Simulation summary

CuC$_8$H$_{16}$S$_4$I [I4]
functional: r²SCAN+rVV10
I 5p orbital occupancy per atom: 5.6
VBM-referenced center of mass of the occupied I 5p partial DOS: -2.09 eV

La$_4$RuSe$_3$ [P2/c]
functional: r²SCAN+rVV10
La 5d orbital occupancy per atom: 2.0
band center ε_5d − E$_F$ of occupied La states: -2.87 eV
La 4f orbital occupancy per atom: 0.2
band center ε_4f − E$_F$ of occupied La states: -2.30 eV
Ru 4d orbital occupancy per atom: 7.4
band center ε_4d − E$_F$ of occupied Ru states: -2.05 eV

Ge$_6$Rh$_7$Tm$_4$ [Im$\bar{3}$m]
functional: r²SCAN
Tm 5d orbital occupancy per atom: 2.1
band center ε_5d − E$_F$ of occupied Tm states: -3.19 eV
Rh 4d orbital occupancy per atom: 8.3
band center ε_4d − E$_F$ of occupied Rh states: -2.74 eV
Ge 4s orbital occupancy per atom: 1.3
band center ε_4s − E$_F$ of occupied Ge states: -9.18 eV

Ag$_5$Au$_6$Ga [Cmmm]
functional: r²SCAN
Ag 4d orbital occupancy per atom: 9.9
band center ε_4d − E$_F$ of occupied Ag states: -4.70 eV
Au 5d orbital occupancy per atom: 9.7
band center ε_5d − E$_F$ of occupied Au states: -4.48 eV
Ga 4s orbital occupancy per atom: 1.5
band center ε_4s − E$_F$ of occupied Ga states: -6.36 eV

C11H13N2O2PS [P-1]
functional: r²SCAN+rVV10
C 2p orbital occupancy per atom: 2.8
VBM-referenced center of mass of the occupied C 2p partial DOS: -5.08 eV
H 1s orbital occupancy per atom: 0.7
VBM-referenced center of mass of the occupied H 1s partial DOS: -5.47 eV
P 3p orbital occupancy per atom: 1.6
VBM-referenced center of mass of the occupied P 3p partial DOS: -6.53 eV

Cu$_4$ScSi$_2$ [P4$_2$/mnm]
functional: r²SCAN
Sc 3d orbital occupancy per atom: 2.0
band center ε_3d − E$_F$ of occupied Sc states: -2.08 eV
Cu 3d orbital occupancy per atom: 9.7
band center ε_3d − E$_F$ of occupied Cu states: -3.63 eV
Si 3p orbital occupancy per atom: 3.5
band center ε_3p − E$_F$ of occupied Si states: -3.56 eV

F$_4$Mn [Cmce]
functional: r²SCAN+U+rVV10
Mn 3d orbital occupancy per atom: 4.6
VBM-referenced center of mass of the occupied Mn 3d partial DOS: -4.20 eV
F 2p orbital occupancy per atom: 5.5
VBM-referenced center of mass of the occupied F 2p partial DOS: -2.91 eV

Au$_3$Pd$_{12}$Pt [P4/mmm]
functional: r²SCAN
Pd 4d orbital occupancy per atom: 9.3
band center ε_4d − E$_F$ of occupied Pd states: -2.38 eV
Pt 5d orbital occupancy per atom: 8.9
band center ε_5d − E$_F$ of occupied Pt states: -2.97 eV
Au 5d orbital occupancy per atom: 9.7
band center ε_5d − E$_F$ of occupied Au states: -3.98 eV

C$_{16}$H$_{12}$Br$_2$N$_4$O$_2$ [P$\bar{1}$]
functional: r²SCAN+rVV10
N 2p orbital occupancy per atom: 3.4
VBM-referenced center of mass of the occupied N 2p partial DOS: -4.94 eV
Br 4p orbital occupancy per atom: 5.0
VBM-referenced center of mass of the occupied Br 4p partial DOS: -2.78 eV

BaAu2Bi2 [P4/nmm]
functional: r²SCAN+rVV10
Ba 5p orbital occupancy per atom: 6.0
band center ε_5p − E$_F$ of occupied Ba states: -14.13 eV
Au 5d orbital occupancy per atom: 9.7
band center ε_5d − E$_F$ of occupied Au states: -4.71 eV
Bi 6s orbital occupancy per atom: 1.9
band center ε_6s − E$_F$ of occupied Bi states: -11.17 eV

C6H5NS4 [P21/c]
functional: r²SCAN+rVV10
S 3p orbital occupancy per atom: 3.9
VBM-referenced center of mass of the occupied S 3p partial DOS: -3.28 eV

Al$_6$Cu$_5$Ir [Immm]
functional: r²SCAN
Ir 5d orbital occupancy per atom: 8.3
band center ε_5d − E$_F$ of occupied Ir states: -3.83 eV
Cu 3d orbital occupancy per atom: 9.7
band center ε_3d − E$_F$ of occupied Cu states: -4.41 eV
Al 3p orbital occupancy per atom: 2.5
band center ε_3p − E$_F$ of occupied Al states: -4.88 eV

AsLi$_4$Pu$_3$S$_8$ [R$\bar{3}$m]
functional: r²SCAN
Pu 6d orbital occupancy per atom: 2.1
Pu 5f orbital occupancy per atom: 5.3
VBM-referenced center of mass of the occupied Pu 5f partial DOS: -0.71 eV
As 4s orbital occupancy per atom: 1.9
VBM-referenced center of mass of the occupied As 4s partial DOS: -10.46 eV
As 4p orbital occupancy per atom: 2.4

CaF$_6$RbZn [Imma]
functional: r²SCAN
Rb 4p orbital occupancy per atom: 6.0
VBM-referenced center of mass of the occupied Rb 4p partial DOS: -6.85 eV
Zn 3d orbital occupancy per atom: 9.7
VBM-referenced center of mass of the occupied Zn 3d partial DOS: -4.67 eV
F 2p orbital occupancy per atom: 5.7
VBM-referenced center of mass of the occupied F 2p partial DOS: -1.75 eV

As$_2$O$_8$PbSn [C2/m]
functional: r²SCAN
Pb 6s orbital occupancy per atom: 1.9
VBM-referenced center of mass of the occupied Pb 6s partial DOS: -4.73 eV
Pb 6p orbital occupancy per atom: 0.7
VBM-referenced center of mass of the occupied Pb 6p partial DOS: -2.74 eV
Sn 5s orbital occupancy per atom: 0.6
VBM-referenced center of mass of the occupied Sn 5s partial DOS: -7.33 eV

Ba$_2$MnPd$_3$Sb$_4$ [P$\bar{4}$m2]
functional: r²SCAN+rVV10
Ba 5p orbital occupancy per atom: 6.0
band center ε_5p − E$_F$ of occupied Ba states: -13.49 eV
Mn 3d orbital occupancy per atom: 5.5
band center ε_3d − E$_F$ of occupied Mn states: -3.45 eV
Pd 4d orbital occupancy per atom: 9.4
band center ε_4d − E$_F$ of occupied Pd states: -3.10 eV